Calculated properties

Calculations on the exchange reaction Rh(CH2CHCH2)(CO)2(g) + AlH3(g) → RhH(CO)2(g) + AlH2(CH2CHCH2)(g) with PBE0-D3(BJ)//ωB97X-D3(BJ) (remark: not checked against measurements) yield a ΔHTS (298 K, singlet, step 1 of 2, vs. separated reactants) of -72.4 kJ/mol. Calculations on AlHI(a) → AlH(a) + I(a) on Al3Sc(111)-Al/Sc with harmonic transition-state theory on RPBE//rev-vdW-DF2 yield a log10 k_fwd (s⁻¹) at 200 °C of 10.8, a log10 k_fwd (s⁻¹) at 300 °C of 11.2, a log10 k_fwd (s⁻¹) at 400 °C of 11.5 and a log10 of the site-normalized backward rate constant in s⁻¹ at unit coverages, 300 °C of 11.0.